{"formula": "P21/m ZrSe3 (001)/R-3c IrF3 (01-12) heterostructure", "xc": "r2SCAN+rVV10 with HSE06 band edges", "VBO (film − the substrate) [eV]": 0.0339, "CBO (film − the substrate) [eV]": -2.25}
{"formula": "Fm-3m BaF2(111) on P212121 BaSiO3(001)", "xc": "r2SCAN+rVV10 with HSE06 band edges", "VBO (film − the substrate) [eV]": -1.96, "CBO (film − the substrate) [eV]": 0.414}
{"formula": "P-3m1 MgI2 (0001)/Immm Li2PdO2 (001) heterostructure", "xc": "r2SCAN+rVV10 with HSE06 band edges", "VBO (film − the substrate) [eV]": -1.53, "CBO (film − the substrate) [eV]": -0.638}
{"formula": "Pm-3m BaZrO3 (100)/I41/amd Mg2NF (001) heterostructure", "xc": "r2SCAN+rVV10 with HSE06 band edges", "VBO (film − the substrate) [eV]": -0.946, "CBO (film − the substrate) [eV]": 0.0605}
{"formula": "Pnma MoO3 (100)/Cmc21 Sr2Nb2O7 (010) heterostructure", "xc": "r2SCAN+rVV10 with HSE06 band edges", "VBO (film − the substrate) [eV]": -2.11, "CBO (film − the substrate) [eV]": -2.96}
{"formula": "Fm-3m LiF (100)/F-43m CuI (100) heterostructure", "xc": "r2SCAN+rVV10 with HSE06 band edges", "VBO (film − the substrate) [eV]": -3.71, "CBO (film − the substrate) [eV]": 5.58}
{"formula": "Pnma BaBr2 (001)/Pmc21 ScAlN2 (010) [wurtzite (10-10)] heterostructure, lattice match 2", "xc": "r2SCAN+rVV10 with HSE06 band edges", "VBO (film − the substrate) [eV]": -2.18, "CBO (film − the substrate) [eV]": -1.20}
{"formula": "Fm-3m CdF2 (110)/Pca21 Bi2MoO6 (120) heterostructure", "xc": "r2SCAN+rVV10 with HSE06 band edges", "VBO (film − the substrate) [eV]": -2.13, "CBO (film − the substrate) [eV]": 0.0517}
{"formula": "Fm-3m LiF (100)/Pnma MgB4 (001) heterostructure", "xc": "r2SCAN+rVV10 with HSE06 band edges", "VBO (film − the substrate) [eV]": -6.65, "CBO (film − the substrate) [eV]": 4.52}
{"formula": "F-43m ZnSe (110)/Pmc21 ScAlN2 (010) [wurtzite (10-10)] heterostructure, lattice match 2", "xc": "r2SCAN+rVV10 with HSE06 band edges", "VBO (film − the substrate) [eV]": 0.245, "CBO (film − the substrate) [eV]": -1.62}
{"formula": "P-3m1 MgCl2 (0001)/Pnma GeSe (100) heterostructure", "xc": "r2SCAN+rVV10 with HSE06 band edges", "VBO (film − the substrate) [eV]": -4.09, "CBO (film − the substrate) [eV]": 1.58}
{"formula": "R-3c MgCO3 (10-14)/I-42d CuBS2 (110) heterostructure", "xc": "r2SCAN+rVV10 with HSE06 band edges", "VBO (film − the substrate) [eV]": -3.40, "CBO (film − the substrate) [eV]": 1.02}
{"formula": "P-4m2 AlGaAs2 (100) [zincblende (110)]/P-4m2 Ga2AsP (100) [zincblende (110)] heterostructure", "xc": "r2SCAN+rVV10 with HSE06 band edges", "VBO (film − the substrate) [eV]": -0.0364, "CBO (film − the substrate) [eV]": -0.0462}
{"formula": "P-3m1 La2O3 (0001)/P63/mmc Al5C3N (0001) heterostructure", "xc": "r2SCAN+rVV10 with HSE06 band edges", "VBO (film − the substrate) [eV]": -2.14, "CBO (film − the substrate) [eV]": 0.838}
{"formula": "F-43m GaSb (100)/Cmce P (010) heterostructure", "xc": "r2SCAN+rVV10 with HSE06 band edges", "VBO (film − the substrate) [eV]": 0.275, "CBO (film − the substrate) [eV]": 0.496}
{"formula": "F-43m GaP (110)/P31c Si3N4 (10-10) heterostructure", "xc": "r2SCAN+rVV10 with HSE06 band edges", "VBO (film − the substrate) [eV]": 1.92, "CBO (film − the substrate) [eV]": -2.01}
{"formula": "P-3m1 MgO2H2 (0001)/Fd-3m Si (100) heterostructure, lattice match 2", "xc": "r2SCAN+rVV10 with HSE06 band edges", "VBO (film − the substrate) [eV]": -0.889, "CBO (film − the substrate) [eV]": 4.54}
{"formula": "P63/mmc GaS(0001) on P63/mmc MoS2(0001), fit 2", "xc": "r2SCAN+rVV10 with HSE06 band edges", "VBO (film − the substrate) [eV]": -0.398, "CBO (film − the substrate) [eV]": 0.433}
{"formula": "R-3m CdCl2 (0001)/P-6m2 InSe (0001) heterostructure", "xc": "r2SCAN+rVV10 with HSE06 band edges", "VBO (film − the substrate) [eV]": -3.07, "CBO (film − the substrate) [eV]": 0.691}
{"formula": "Fm-3m KBr (100)/Pc Ag2ZnSiS4 (010) heterostructure, lattice match 2", "xc": "r2SCAN+rVV10 with HSE06 band edges", "VBO (film − the substrate) [eV]": -0.819, "CBO (film − the substrate) [eV]": 1.72}
{"formula": "P42/mnm SnO2 (100)/R-3 Y6WO12 (01-12) heterostructure", "xc": "r2SCAN+rVV10 with HSE06 band edges", "VBO (film − the substrate) [eV]": -1.34, "CBO (film − the substrate) [eV]": -2.91}
{"formula": "Pmc21 AlGaN2(010) [wurtzite (10-10)] on C2/c Nb2O5(001), fit 2", "xc": "r2SCAN+rVV10 with HSE06 band edges", "VBO (film − the substrate) [eV]": 1.52, "CBO (film − the substrate) [eV]": 1.80}
{"formula": "P3121 GeO2 (10-10)/P3121 GaPO4 (10-10) heterostructure, lattice match 2", "xc": "r2SCAN+rVV10 with HSE06 band edges", "VBO (film − the substrate) [eV]": 1.08, "CBO (film − the substrate) [eV]": -0.203}
{"formula": "P41212 SiO2 (100)/R3m GeTe (11-20) heterostructure", "xc": "r2SCAN+rVV10 with HSE06 band edges", "VBO (film − the substrate) [eV]": -4.16, "CBO (film − the substrate) [eV]": 2.69}
{"formula": "Fm-3m SrF2 (110)/Imma MgB7 (001) heterostructure, lattice match 2", "xc": "r2SCAN+rVV10 with HSE06 band edges", "VBO (film − the substrate) [eV]": -5.15, "CBO (film − the substrate) [eV]": 1.77}
{"formula": "P213 RuSi (100)/Fddd RuAl2 (111) heterostructure", "xc": "r2SCAN+rVV10 with HSE06 band edges", "VBO (film − the substrate) [eV]": -0.554, "CBO (film − the substrate) [eV]": -0.452}
{"formula": "C2/m SrBi2O4 (100)/R3m GeTe (11-20) heterostructure", "xc": "r2SCAN+rVV10 with HSE06 band edges", "VBO (film − the substrate) [eV]": -0.966, "CBO (film − the substrate) [eV]": 1.86}
{"formula": "Fm-3m Li2Te (111)/F-43m ZnSe (100) heterostructure, lattice match 4", "xc": "r2SCAN+rVV10 with HSE06 band edges", "VBO (film − the substrate) [eV]": -0.167, "CBO (film − the substrate) [eV]": 0.411}
{"formula": "P3121 AlAsO4(01-12) on P3121 GaPO4(10-12)", "xc": "r2SCAN+rVV10 with HSE06 band edges", "VBO (film − the substrate) [eV]": -0.235, "CBO (film − the substrate) [eV]": -0.717}
{"formula": "Fm-3m BaO (100)/F-43m GaAs (100) heterostructure, lattice match 2", "xc": "r2SCAN+rVV10 with HSE06 band edges", "VBO (film − the substrate) [eV]": -2.19, "CBO (film − the substrate) [eV]": -0.270}
{"formula": "Pnma PbCl2(001) on Pnma CsPbBr3(010)", "xc": "r2SCAN+rVV10 with HSE06 band edges", "VBO (film − the substrate) [eV]": -1.57, "CBO (film − the substrate) [eV]": 1.02}
{"formula": "P-3m1 MgCl2 (0001)/R-3 In6WO12 (0001) heterostructure", "xc": "r2SCAN+rVV10 with HSE06 band edges", "VBO (film − the substrate) [eV]": -1.23, "CBO (film − the substrate) [eV]": 2.05}